{"formula": "ZrCuSn", "sg": "Pnma, orthorhombic", "xc": "r2SCAN", "ΔE_f [eV per atom]": -0.4}
{"formula": "TaMnGaC", "sg": "P63mc, hexagonal", "xc": "r2SCAN", "plasma frequency ω_p [eV]": 2.69, "root-mean-square Fermi velocity [×10⁵ m/s]": 4.25, "ρ_0 × λ [×10⁻¹⁶ Ω m²]": 30.7, "lowest free-carrier plasma energy [eV]": 1.20, "highest plasma frequency ω_p in any direction [eV]": 3.18, "resistivity–mean free path product along the best axis [×10⁻¹⁶ Ω m²]": 22.2}